Calculated properties

1. Zn at the [1-10]-tilt Σ11 (113) symmetric grain boundary in fcc Ir, substituting for Ir, 8.16 solute atoms per nm²: PBEsol + Landauer transport (remark: the same calculation in r2SCAN missed its lab check on pure metals' clean boundaries; may not be converged) excess specific resistance relative to the clean boundary 0.405 fΩ m², RA 0.683 fΩ m², average electron reflection coefficient 58.4 %, areal Landauer conductance 0.8542 ×10¹⁵ S/m²
2. the reaction AlH2(CH2CHCH2)* → AlH(CH2CHCH2)* + H* on Al/Ir-terminated IrAl(110): harmonic transition-state theory on RPBE//rev-vdW-DF2 (remark: a bond is so stretched that an adsorbate may be little more than its pieces) log10 of the rate constant of the forward reaction in s⁻¹ at 200 °C 10.2, log10 of the rate constant of the forward reaction in s⁻¹ at 300 °C 10.5, log10 of the rate constant of the forward reaction in s⁻¹ at 400 °C 10.8
3. gas-phase dissociative ionization e⁻ + AsH2(OEt) → AsH(OEt) + H⁺ + 2 e⁻: ωB97M-V//ωB97X-D3(BJ) (remark: not checked against measurements) reaction threshold energy from thermochemistry at 0 K 16.41 eV
4. neutral H loss channel in DEA to gaseous C2H5I leaving CH2ICH2⁻ as a loosely bound complex, parent molecule: iodoethane: r2SCAN-D4//ωB97X-D3(BJ) (remark: not checked against measurements) reaction threshold energy from thermochemistry at 0 K 0.79 eV
5. the gas-phase addition WO2Cl2 + H2 → WH(O)(OH)Cl2: ωB97X-D3(BJ) Hirshfeld partial charge on W in the reaction product 0.70 e
6. SiO2(101) (α-cristobalite, single SiOH: 4.9 nm⁻²), surface O atom (bonded to Si, and to Mo of the adsorbate; 0.5 Å below the adsorbate-free surface's top heavy atom) beside the adsorbed product of the step O-MoCl4* + NH3 → O-MoCl3(NH2)* + HCl (earlier: MoCl5 binds at O-H and loses Cl as HCl), coverage 0.61 per nm²: r2SCAN ΔSCF on r2SCAN+rVV10 geometries (remark: its lab check passed, but had no case like this; the product may have lower forms) O 1s core-level binding energy (CLBE, from the surface's pre-adsorption vacuum level, aligned to one measured peak) 538.35 eV, O 1s binding energy shift relative to the substrate peak 0.37 eV, initial-state component of the O 1s binding energy shift with respect to the substrate line 1.55 eV, final-state (screening) contribution to the O 1s binding energy shift from the substrate line -1.18 eV
7. CH3NH2/Rh(111) adsorption system: rev-vdW-DF2 ΔZPE of adsorption 0.08 eV, adsorbate net charge from Bader charge analysis 0.19 e, adsorption-induced work function shift Δφ for a surface area of 1.01 nm² per adsorbate -1.04 eV, top harmonic vibrational frequency of the adsorbed species 3387 cm⁻¹
8. the aqueous cleavage of the B-O bond of [BF3-OH]⁻ by HF, 3 further explicit waters, etchant at 1 mol/L, direct path with no adduct: DLPNO-CCSD(T)/CBS//B3LYP-D4 plus ωB97M-V/SMD solvation (remark: this method missed its lab check; the change with temperature is unreliable) log10(k_Eyring/s⁻¹) per bond at 80 °C with 1 mol/L etchant -3.8
9. NiSi2 (Fm-3m), free-standing 3.05 nm thick (110) film, 16 atomic layers, 300 K, current along [1-10], by projection on atomic spheres: r2SCAN G_layer/G_total (ballistic, layer 7 from the top, Ni/Si) 7.0 %, G_layer/G_total (ballistic, layer 8 from the top, Ni/Si) 6.6 %
10. amorphous In-Ga-Zn oxide (In:Ga:Zn = 1:3:2), Ga atom (bonded to 5 O; to 4 O without the defect; 2.43 Å from the defect) at interstitial H (charge -1; as a hydroxyl; nearest metals Ga at 2.4 Å, Zn at 2.6 Å, In at 2.9 Å, Zn at 3.0 Å and Zn at 3.0 Å): HSE06 on r2SCAN geometries (remark: such values missed their lab check; a learned potential made the glass; metals trap two of the electrons, and in HSE06 such forms are almost never as stable as charge +1; includes a lasting rearrangement of the glass) C_Q(⁷¹Ga) 19.2 MHz
11. aqueous cleavage of the Si-H bond of Si(OSiH3)(SiH3)(OH)-H (a cluster model of silicon with oxygen) by OH⁻, 3 further explicit waters, etchant at 1 mol/L, an alternative to the lowest path found, associative path: LC-ωPBE-D3(BJ)/SMD//B3LYP-D4 (remark: this method missed its lab check) maximum Gibbs energy rise from the reactants or any minimum to a later transition state at 25 °C 45.6 kJ mol⁻¹
12. tetragonal Ta2Si (No. 140): TASK (remark: not checked against measurements) ρ₀λ product along a (constant mean free path approximation) 17.5 ×10⁻¹⁶ Ω m², ρ₀λ product along c (constant mean free path approximation) 13.5 ×10⁻¹⁶ Ω m², direction-averaged ρ₀λ product (constant mean free path approximation) 15.9 ×10⁻¹⁶ Ω m²
13. zinc-blende SiGe (F-43m), Ga on Si's site, an ordered alloy, charge -1: r2SCAN (remark: such values missed their lab check; one k-point can split like atoms by about 0.3 eV) initial-state EB(defective) − EB(pristine) for Ge 2p, averaged over 4 atoms 2.4 Å from the defect center -0.64 eV
14. gaseous ZnMe(hfac)⁺, doublet, cation of: (hexafluoroacetylacetonato)(methyl)zinc: ωB97X-D3(BJ) Zn(center)–C(ligand) distance 1.926 Å, shortest Zn–O bond length (central atom to ligand) 2.105 Å, maximum Zn–O distance (central atom to ligand) 2.114 Å, smallest C–Zn–O bond angle 138 degrees, maximum C-Zn-O angle 140 degrees, bond angle ∠(O–Zn–O) 82 degrees
15. one Pb atom on an ideal, vacancy-free GaS ML membrane (freestanding), where it lands, in a periodic sheet of 64 atoms: HSE06+rVV10 on r2SCAN+rVV10 geometries HOMO level, with the atom-side vacuum level as zero -4.34 eV, E_LUMO − E_vac (atom side) -3.68 eV
16. CH3CCH adsorbed on N-terminated ε-TaN(10-11): r2SCAN+rVV10//rev-vdW-DF2 (remark: the same calculation in rev-vdW-DF2 missed its lab check on binding energies) ΔG_ads (harmonic approximation, 200 °C, 10 Pa) -2.55 eV, ΔG_ads (harmonic approximation, 300 °C, 10 Pa) -2.27 eV, ΔG_ads (harmonic approximation, 400 °C, 10 Pa) -2.00 eV
17. Pt (111), bare, reaction [C5H6O2]H* + Hf(NMe2)4 → [C5H6O2]Hf(NMe2)3* + HNMe2 (Hf(NMe2)4 = tetrakis(dimethylamido)hafnium) at a full inhibitor layer of acetylacetone (enol) (bound by Hacac → C5H7O2* + ½ H2; 2.4 per nm²), 1.67 nm² cell, gas at 10 Pa: transition-state theory on r2SCAN+rVV10 (remark: not checked against measurements; with estimated vibrations) kB T² d ln k/dT for the reaction from the adsorbed state at 250 °C 0.12 eV, log10 A (s⁻¹), reaction from the adsorbed state, 250 °C 13.1, log10 of the forward rate constant from the adsorbed state (s⁻¹) at 250 °C 11.9, log10(k_−1/s⁻¹) for the reverse step at 250 °C -2.5, Arrhenius activation energy for desorption of the gaseous product at 250 °C 0.78 eV, log10 A (s⁻¹) for desorption of the gaseous product at 250 °C 17.5
18. the gas-phase reaction ReF → Re + F: a collision-limit estimate on ωB97M-V//PBE0-D3(BJ) (remark: not checked against measurements; a ground state's spin is unsure) log10 of the upper-bound first-order rate constant (s⁻¹) in the high-pressure limit at 200 °C -29.8, log10 of the upper-bound first-order rate constant (s⁻¹) in the high-pressure limit at 300 °C -22.0, log10 of the upper-bound first-order rate constant (s⁻¹) in the high-pressure limit at 400 °C -16.5
19. GaP (F-43m), Ge on Ga's site at the intrinsic stacking fault on (111), charge +1: r2SCAN (VASP) QTAIM charge of Ge in the site adjacent to the fault plane 0.7 e, minimum Ge–P separation for the site nearest the fault plane 2.351 Å, off-center displacement of Ge at the site closest to the fault plane 0.00 Å, Q_Bader(Ge), far from the fault 0.7 e, smallest germanium–phosphorus separation well away from the fault 2.352 Å, off-center displacement of Ge far from the fault 0.00 Å
20. pair of neutral He and Ge atoms in vacuum, lowest electronic state found, relative to the separate atoms: scalar-relativistic Hartree-Fock (remark: not checked against measurements) pair potential V(r) at r = 0.07 Å 7812.4 eV, pair potential V(r) at r = 0.1 Å 4582.9 eV, pair potential V(r) at r = 0.125 Å 3201.7 eV, pair potential V(r) at r = 0.15 Å 2336.2 eV, pair potential V(r) at r = 0.2 Å 1339.8 eV, pair potential V(r) at r = 0.25 Å 823.3 eV
21. Mo (Im-3m), free-standing 1.1 nm thick (100) film, 7 atomic layers, with 10.1 F atoms/nm² adsorbed in an ordered layer on the top face: r2SCAN (remark: not checked against measurements; for the clean film: magnetic here, unlike the bulk, perhaps spuriously) adsorption energy per F atom relative to ½ F2 (negative = bound, no ZPE) -4.57 eV
22. gas-phase dissociation SnMe3I⁺ → SnMe2I + CH3⁺: ωB97M-V//ωB97X-D3(BJ) (remark: not checked against measurements) dissociation energy D_0 4.07 eV
23. aqueous-phase scission of the germanium–silicon bond in Ge(SiH3)2(OH)-SiH3 (a molecular model for SiGe) by HF, 3 further explicit waters, etchant at 1 mol/L, direct path with no adduct: PBE0-D3(BJ)/SMD//B3LYP-D4 (remark: this method missed its lab check) ΔGRC relative to isolated reactants (T = 25 °C) 13.6 kJ mol⁻¹, Gibbs energy at 25 °C of the activated complex (formation of Ge–F, rupture of Ge–Si, 2 hydrogen transfers) taking the separated reactants as zero 156.0 kJ mol⁻¹, Gibbs free energy change from the separated reactants to the product complex at 25 °C 10.0 kJ mol⁻¹
24. gas-phase dissociative ionization e⁻ + AlMe2(OiPr) → AlMe(OiPr) + CH3⁺ + 2 e⁻: PBE0-D3(BJ)//ωB97X-D3(BJ) (remark: not checked against measurements) reaction threshold energy from thermochemistry at 0 K 13.37 eV
25. gas-phase dissociation MoMeCl3⁺ → MoMeCl2⁺ + Cl: ωB97M-V//ωB97X-D3(BJ) (remark: not checked against measurements) dissociation energy D_0 3.61 eV
26. HfO2:La,Ta (6.25 and 6.25 cat%, respectively) in the monoclinic P21/c phase, clamped to the polar phase's (001) plane at +2% biaxial strain, in its own lowest orientation, one quasi-random Hf28La2Ta2O64 cell: LDA (remark: not checked against measurements) smallest of the three pseudocubic lattice parameters 5.104 Å, middle pseudocubic lattice parameter 5.117 Å, maximum pseudocubic lattice parameter 5.307 Å
27. gaseous TaCl4(dmp)⁺, doublet, cation of: tetrachloro(3-dimethylaminopropyl)tantalum: ωB97X-D3(BJ) (remark: the ion is at best metastable) zero-point vibrational energy 4.779 eV
28. C (Fd-3m), Cl on C's site, charge -1, spin 1, about C2v symmetry, nucleus: C with 3 C at 1.48 to 1.49 Å and 1 Cl at 2.08 Å, with the most spin, mean of 2 alike: PBEsol on HSE06 geometries isotropic ¹³C hyperfine coupling constant 68.7 MHz, dipolar ¹³C hyperfine coupling constant T (A∥ = a_iso + 2T) 28.8 MHz, N↑ − N↓ in the atom's Voronoi cell 0.474 electrons
29. N(ads) on the Al-terminated (110) face of Al3Ta, 1.4 N atoms/nm², most stable site: RPBE on rescaled rev-vdW-DF2 geometries (remark: the same calculation in rev-vdW-DF2 missed its lab check on pure metals) nitrogen adsorption energy ΔE_ads referenced to NH3(g) − 3/2 H2(g) (negative values are exothermic) 0.35 eV
30. TS1 structure on the aqueous-phase pathway for Si–O scission of Si(OSiH3)2(OH)-OSiH3 (a molecular model of SiO2) by the H2F3⁻ anion, 3 further explicit waters, etchant at 1 mol/L, associative path; at this point: Si-F forms and 2 H transfers: B3LYP-D4/C-PCM internuclear distance of the scissile Si–O bond to the leaving group 1.704 Å, abs(ν_imag) 122 cm⁻¹, Si···F distance for the bond being formed 2.102 Å, ∠(incoming group···central atom–leaving group) 179 degrees
31. appearance of F⁺ from gaseous FeF2(CO)3 under electron impact (co-products: FeF(CO)3 + 2 e⁻): ωB97M-V//ωB97X-D3(BJ) (remark: not checked against measurements; far from the other functionals; a ground state's spin is unsure) reaction threshold energy from thermochemistry at 0 K 21.66 eV
32. splitting of adsorbed H2 into 2 hydrogen adatoms on the (10-15) surface of ruthenium precovered with 2.4 ethylcyclopentadienyl ligands per square nanometer, 1.69 nm² cell: rev-vdW-DF2 (remark: not checked against measurements; it may split as it lands) ΔE of reaction with adsorbates at infinite separation -0.76 eV